Task: estimate the TPSS result for tetragonal Co3 Mo1 Ru3 Ta1 [P4̄m2].
Answer: density of states within about 0.2 eV of the Fermi energy 0.902 states/eV per atom